First-principles data

Calculations on an O atom (neighbours Ga at 1.84 Å (which has 4 O), Ga at 1.89 Å (4 O), Ga at 1.92 Å (4 O)) in amorphous InGaZnO4 with a low mass density of 4.75 g cm⁻³ (defect-free, melt-quenched sample 7, broadened by 1 eV, energy scale aligned to the experimental peak of ZnO) with r2SCAN with half a core hole (remark: such values missed their lab check; a learned potential made the glass) yield a photon energy at which the O K-edge absorption cross section first reaches 0.25 Mb of 533.07 eV, a centre of gravity of the oxygen K-edge X-ray absorption spectrum over 528–548 eV of 539.12 eV and an O K-edge XAS peak position (only peak) of 538.0 eV. Calculations on Pt on Hf's site in HfC (Fm-3m) (rich limits set by the pure elements or spontaneous vacancies, ignoring other compounds) with optB86b-vdW on r2SCAN geometries (remark: not checked against measurements) yield a defect formation energy of dissolved Pt, Hf-rich chemical potentials, bulk Pt reference of 4.41 eV and a defect formation energy of dissolved Pt, C-rich chemical potentials, bulk Pt reference of 2.99 eV. With r2SCAN with half a core hole, we obtain for the mean spectrum of 8 random O atoms in In-Zn-O in the amorphous phase (In:Zn at. ratio 1:5) (defect-free, melt-quenched sample 4, broadened by 1 eV, energy scale aligned to the experimental peak of ZnO) (remark: not checked against measurements; a learned potential made the glass) an O K-edge absorption cross section at the 1st of 2 peaks of 0.95 Mb and a X-ray absorption cross-section σ at the 2nd of 2 O K-edge peaks of 0.91 Mb. Calculations on a loss peak (mostly the O-H stretch of OH bonded to Hf; the lower in wavenumber of 2 such) in the infrared difference spectrum (after less before, reacting groups only, field normal to the surface, 20 cm-1 line width) of the step O-H* + O-Hf(OH)3* → (O)2Hf(OH)2* + H2O (earlier: HfCl4 binds at O-H and loses Cl as HCl, then H2O replaces the grafted group's Cl with OH, releasing HCl (three times)) on SiO2 (amorphous, surface OH: 4.1 nm⁻²) (simulation cell of 1.5 nm²) with r2SCAN+rVV10 (remark: not checked against measurements; one small patch, and a learned potential made the glass; the product may have lower forms) yield a magnitude of the negative IR difference peak per cell, as the intensity of one line of equal height of 41 km/mol.